Computed values

OsAl (Pm-3m, No. 221), calcium impurity atoms dissolved, chemical-potential range limited by precipitation of the pure elements or by vacancies forming spontaneously, without other compounds as competing phases; RPBE on r2SCAN geometries (remark: the same calculation in r2SCAN missed its lab check; this route is in doubt); Q (V_Os mechanism, equilibrium, Os-rich, from the most stable site): 3.58 eV; Q (V_Al mechanism, equilibrium, Os-rich, from the most stable site): 6.11 eV; Q (V_Os mechanism, equilibrium, Al-rich, from the most stable site): 2.86 eV; Q (V_Al mechanism, equilibrium, Al-rich, from the most stable site): 8.28 eV